Calculated properties

Within r2SCAN meta-GGA, CaMg2In3 in P63/mmc is found to have an enthalpy of formation of -0.27 eV/atom.
LaNiAs in P-6m2 was studied in r2SCAN meta-GGA, where its enthalpy of formation equals -1.16 eV/atom.
monoclinic Ti<sub>3</sub>TaRh in No. 12 was studied in r2SCAN meta-GGA, where its enthalpy of formation equals -0.35 eV/atom.
Within r2SCAN+rVV10, monoclinic In<sub>2</sub>Te<sub>3</sub> in No. 12 is found to have an enthalpy of formation of -0.34 eV/atom. As measured, In2Te3 (ZnS type, F-43m) has a formation enthalpy of -199 kJ/mol (298 K).